Crystal  Symmetry  Theory  Result
ordered Cd₀.₇₅Zn₀.₂₅Te₀.₇₅Se₀.₂₅  Amm2  r2SCAN  mean distance from Se to its 4 nearest neighbours 2.674 Å
ordered Cd₀.₇₅Zn₀.₂₅Te₀.₅Se₀.₅  Cmm2  PBE  mean distance from Se to its 4 nearest neighbours 2.667 Å
Cd3ZnTeSe3  Amm2  r2SCAN  mean distance from Se to its 4 nearest neighbours 2.630 Å
MgCd₄HgSe₄S₂  Cm  r2SCAN  mean distance from Se to its 4 nearest neighbours 2.635 Å; mean distance from S to its 4 nearest neighbours 2.564 Å
AgMg₂GaSe₂S₂  Pmn2₁  r2SCAN  mean distance from Se to its 4 nearest neighbours 2.558 Å
Na₄SeSO₈  F222  LDA  mean distance from Se to its 4 nearest neighbours 1.648 Å
Mg3ZnSe2S2  Cm  r2SCAN  mean distance from Se to its 4 nearest neighbours 2.523 Å; mean distance from S to its 4 nearest neighbours 2.442 Å
ordered AgAlSe₁.₅S₀.₅  C2  PBEsol  mean distance from Se to its 4 nearest neighbours 2.515 Å; mean distance from S to its 4 nearest neighbours 2.381 Å